Calculated properties

r²SCAN predicts that the 3C-SiC (001)–HfN interface has an interfacial energy of 0.66 J/m².

r2SCAN+rVV10 predicts that a film of hexagonal Ta₂AlC (0001) on β-ZrMo₂O₈ (001) (remark: this method failed a lab check: work of separation) has a work of separation W_sep of 3.32 J/m².

r2SCAN+rVV10 predicts that the Pt₂Si (100)–Pb (001) interface has a work of separation W_sep of 1.73 J/m², an interfacial work of adhesion (bounded above by 2γ of the metal) of 0.93 J/m², a contact angle θ of 0 deg and an interfacial distance of 2.25 Å.

r²SCAN gives Os3Zn on amorphous Al2O3 (remark: a learned potential made the glass) an electrode work function (WF) after interface cleavage of 4.311 eV and a work of separation with slabs frozen at the interface geometry of 1.296 J/m².

r2SCAN+rVV10 predicts that a film of perovskite Ti₃AlN (100) on α-SrBr₂ (001) (remark: this method failed a lab check: work of separation) has a work of separation W_sep of 0.66 J/m².

r2SCAN+rVV10 predicts that Cmc21 Si2N2O(110) on R-3m RbErS2(10-14) has a work of separation W_sep of 1.06 J/m², a shortest distance across the interface of 2.18 Å and an interface dipole potential step ΔV of 1.74 eV.

r2SCAN+rVV10 with HSE06 band edges gives orthorhombic MoO₃ (100) grown on cubic antiperovskite Na₃OCl (110) a valence band offset (MoO₃ relative to Na₃OCl) of -2.19 eV and a conduction band offset (MoO₃ relative to Na₃OCl) of -2.65 eV.

r²SCAN predicts that the Si (110)–ErSi interface, with interfacial Sc has an interfacial energy of 0.49 J/m².